DFT results

According to PBEsol, monoclinic Zn2ScInAl2O8 (C2/m, No. 12) has a static relative permittivity of 12.2. According to PBE, cubic Al3GaP4 (P-43m, No. 215) has a static relative permittivity of 11.0. At the PBEsol level, Sr2HfZrO6 (I4/m) shows a static relative permittivity of 40.7. At the PBEsol level, LiH2OCl (Cmcm) shows a static relative permittivity of 9.4. According to PBE, ZnTe (zinc telluride) (remark: doubtful) has a static relative permittivity of 12.2. In the lab, it shows a static permittivity of 9.7. At the PBE level, HfSiC2 (R3m) (remark: doubtful) shows a static relative permittivity of 16.8. At the PBE level, orthorhombic NaLiMg2V2O8 (Amm2, No. 38) shows a static relative permittivity of 12.2. According to PBEsol, rhombohedral ScInO3 (R3c, No. 161) has a static relative permittivity of 16.3. According to PBEsol, rhombohedral GaInO3 (R-3, No. 148) has a static relative permittivity of 14.1. At the PBEsol level, trigonal B6PN5 (P31m, No. 157) shows a static relative permittivity of 7.7. At the LDA level, tetragonal Zn2SeS (P-4m2, No. 115) shows a static relative permittivity of 9.5. At the PBEsol level, NaLiO (F-43m) shows a static relative permittivity of 8.8.